Simulation summary

formula  symmetry  system  method  remark  substitution energy [eV]
ordered In0.875Ga0.125As  I-4m2  Zn_In defect (site 3 of 3), 1 in 14  WC  doubtful: it includes the strain energy of another functional's geometry  0.57
chalcopyrite copper aluminum sulfide  -  Pt_Cu defect, 1 in 8  PBEsol  -  1.76
MgCdTe2  R3m  Ag substituting for Mg (site 1 of 2), 1 in 8  PBEsol  -  2.33
TaGe2  P3212  Si substituting for Ge, 1 in 18  HSE06  -  -0.28
In2Al5P3As4  R3m  Sb_As defect (site 3 of 4), 1 in 12  HSE06  doubtful: it includes the strain energy of another functional's geometry  0.75
antiperovskite Ti3AlC  -  Ga_Al defect, 1 in 8  LDA  doubtful: it includes the strain energy of another functional's geometry  -0.25
La3Ga4Cl  I4/mcm  In substituting for Ga, 1 in 16  MACE-MPA-0 (machine-learned potential)  -  0.43
La2AlSi  Pmc2_1  Ge_Si defect, 1 in 8  GAM  doubtful: it includes the strain energy of another functional's geometry  -0.26
Ba5CrN5  C2/m  Si substituting for N (site 1 of 3), 1 in 20  PBEsol  -  2.32
dinickel boride (Ni2B)  I4/mcm  Fe_Ni defect, 1 in 16  r²SCAN-L  doubtful: it includes the strain energy of another functional's geometry  0.31
Sn2Si3C2Ge3  I-4m2  Pb_Si defect (next to 4 C), 1 in 15  HSE06  -  0.63
elpasolite Rb2NaCuF6  -  Ag_Cu defect, 1 in 4  r2SCAN  -  2.29